Simulation summary

Crystal; Space group; Theory; Result
copper antimony ditelluride; Pnma; r2SCAN+rVV10; "C11 77.1 GPa; C12 19.4 GPa; C13 22.8 GPa; C22 81.0 GPa; C23 34.0 GPa; C33 62.6 GPa"
C15H24Cl2FeN24O8; R3; r2SCAN+rVV10; "C11 22.3 GPa; C12 13.5 GPa; C13 13.2 GPa; C33 16.4 GPa; C44 5.5 GPa; C14 -1.9 GPa"
C8H20N6O4S2; P-1; r2SCAN+rVV10; "C44 9.9 GPa; C55 8.5 GPa; C66 12.9 GPa; C14 1.3 GPa; C15 1.6 GPa; C16 -4.1 GPa"
Pd6InBi; P4/mmm; DFT-r2SCAN; "C11 210 GPa; C12 125 GPa; C13 125 GPa; C33 207 GPa; C44 64.4 GPa; C66 63.0 GPa"